crystal; space group; system; method; remark; result; measured
Sc6Cu16Al7; Fm-3m; -; r2SCAN meta-GGA; -; "shear elastic modulus 72 GPa; Young's modulus of elasticity 180 GPa"; -
BaY2Hf4Se12; C2/m, #12; -; r2SCAN+rVV10; -; average volume per atom 28.8 Å³ per atom; -
NiNb3F18; P-3c1; -; r2SCAN+rVV10; -; "maximum magnetic moment on an individual atom 0.88 μ_B; volume magnetization μ_0M 0.04 T; FM stabilisation energy against the most favourable competing order 76 meV per magnetic atom"; -
titanium(IV) nitride; Pm-3m, #221; (211) slab; r2SCAN meta-GGA; -; surface energy 1.02 J m-2; -
Ba3Si4Se; Pnma; -; HSE06 hybrid DFT; -; computed E_g 1.90 eV; -
Ga2Al8As5P5; P1, #1; silicon-on-phosphorus substitution (SiP); the study of a defect (r2SCAN, against HSE06's band edges); -; formation energy of the defect with the Fermi level at mid-gap, under growth conditions that favour it 0.88 eV; -
FeIn15P16; I-43m, #217; -; r2SCAN+rVV10; -; computed E_g 0.66 eV; -
Na2ZrSnS4; P2/c, #13; (021) slab; r2SCAN+rVV10; -; surface energy 0.50 J m-2; -
ordered Bi2Te1.5S1.5; R3m, #160; -; HSE06+D3; -; average volume per atom 28.3 Å³ per atom; -
TaW2Mo; Fm-3m, #225; isolated Cu solute atom; r2SCAN meta-GGA; -; "solution enthalpy ΔH_sol of copper 1.53 eV; E_sol(Cu) at the solubility limit 1.53 eV; Cu-induced volume change per dopant atom -2.4 Å³; change in heat of solution ΔH_sol on going from the elemental reference to saturation 0.00 eV"; -
YHf2VO8; I-42m, #121; -; HSE06 hybrid DFT; -; computed direct band gap 4.02 eV; -
Sr5NiPd2Zn2; Pnma, #62; (010) slab, spin-paired calculation; r2SCAN meta-GGA; -; surface energy 0.68 J m-2; -
strontium orthotellurate; P21/c, #14; -; r2SCAN meta-GGA; -; "self-trapping energy E_ST of a hole 0.75 eV; self-trapped hole level depth 2.11 eV"; -
silicon monotelluride; P21/c, #14; -; HSE06 with spin-orbit coupling; -; computed E_g 0.46 eV; SiTe (amorphous): optical gap 1.24 eV (mobility edge to mobility edge transition, pump-probe reflectivity)
KLi8CuCo5Si5O20; Pc, #7; (010) slab, on: cation; r2SCAN+U; -; "E_ads(CO) on a metal or metalloid ion -1.52 eV; E_ads(H2O) on a metal or metalloid ion -0.71 eV; adsorption energy difference (CO minus H2O) at a metal or metalloid cation site -0.81 eV"; -
PbZnAlF7; C2/c; -; r2SCAN meta-GGA; -; net spin moment 0.00 μ_B/atom; -
potassium trichlorostannate; Pna21, #33; (111) slab; r2SCAN+rVV10; perhaps lowered by a distortion; surface energy 0.22 J m-2; -
thorium tritelluride; Cmcm, #63; -; r2SCAN+D4; -; "mass density 7.94 g/cm^3; density of states at the Fermi level 0.287 per eV per atom"; ThTe3 (monoclinic, P21/m): density 7.4 g/cm³ (pycnometric)
SrNi4O8; R-3m, #166; -; r2SCAN+U+rVV10; -; "maximum magnetic moment on an individual atom 1.68 μ_B; volume magnetization μ_0M 0.00 T; FM stabilisation energy against the most favourable competing order -3 meV per magnetic atom"; -
Rb3GdSc2O6; P63/mcm; -; HSE06 hybrid DFT; -; computed E_g 4.96 eV; -
Ga4As2O9; Pmna, #53; -; r2SCAN meta-GGA; -; ΔE_f -1.77 eV atom⁻¹; -
Cu23O12; P-3m1; -; r2SCAN+U+rVV10; the magnetic order is undecided; net spin moment 0.03 μ_B/atom; -
Li2GaRhTi2O8; P43212; -; HSE06 hybrid DFT; -; computed direct band gap 3.79 eV; -
LaPaO4; R-3m, #166; -; r2SCAN meta-GGA; -; "mass density 8.48 g/cm^3; energy above the convex hull of competing phases -139 meV per atom; cohesive energy 7.60 eV atom⁻¹"; -